DFT results

cubic NpGe₃ [Pm3̄m, cubic] was studied in r2SCAN meta-GGA, where its mean Bader basin volume V_Bader of Np equals 19.5 Å^3 and its mean Bader basin volume V_Bader of Ge equals 19.1 Å^3.